Calculated properties

According to DFT-PBEsol, the (11-20) surface of BiSb (R3m) (13.3 Å film) has an ionization potential (IP) of 4.45 eV.
At the RPBE level, the (110) surface of rock-salt caesium fluoride (thickness t = 12.6 Å) shows an ionization potential (IP) of 4.31 eV.
According to vdW-DF2, the (11-20) surface of Al5P2As3 (R3m) (thickness t = 6.0 Å) has an ionization potential (IP) of 5.44 eV.
According to hybrid DFT (HSE06), the (100) surface of InGaSb2 (indium gallium antimonide) (Pmn2_1) (thickness t = 6.6 Å) has an ionization potential (IP) of 5.27 eV.
According to PBEsol+D3(BJ), a sheet of Bi3SbTe6 (Cm) (2 layers) (remark: doubtful) has an ionization potential (IP) of 5.04 eV.
At the WC level, the (111) surface of c-elemental silicon (H-terminated 15.7 Å slab) shows an ionization potential (IP) of 4.73 eV.
According to DFT-PBEsol, the (11-20) surface of SrCaCu2Sb2 (P-3m1) (4.5 Å film) has an ionization potential (IP) of 4.01 eV.
At the HSE06@PBE level, a sheet of tungsten(IV) oxide (WO2) (R3m) (1 monolayer) shows an ionization potential (IP) of 6.79 eV.
At the DFT-PBEsol level, the (110) surface of zinc-blende aluminum monophosphide (F-43m) (thickness t = 13.6 Å) shows an ionization potential (IP) of 5.72 eV.
At the PW91 level, the (010) surface of SnSi2Ge3 (Imm2) (H-terminated 18.2 Å slab) shows an ionization potential (IP) of 4.17 eV.
According to DFT (LDA), the (010) surface of Al4PAs3 (Cm) (thickness t = 4.0 Å) has an ionization potential (IP) of 5.95 eV.
According to hybrid DFT (HSE06), the (11-20) surface of wurtzite mercury(II) selenide (P6_3mc) (thickness t = 8.7 Å) has an ionization potential (IP) of 5.94 eV. Experimentally, HgSe (F-43m) has an ionisation energy of 5.8 eV (photoelectric threshold).
According to DFT (r2SCAN), the (010) surface of ScIn2AlN4 (Cm) (3.4 Å film) has an ionization potential (IP) of 4.87 eV.
According to optB88-vdW, the (11-20) surface of AuGaTe2 (gold gallium telluride) (P3m1) (thickness t = 8.8 Å) has an ionization potential (IP) of 5.14 eV.
At the PBE+D3(BJ) level, a sheet of InSbSe3 (R3m) (2-layer-thick film) (remark: doubtful) shows an ionization potential (IP) of 5.74 eV.
At the MS2 level, the (11-20) surface of HgCd2S2Se (P3m1) (thickness t = 8.6 Å) shows an ionization potential (IP) of 5.94 eV.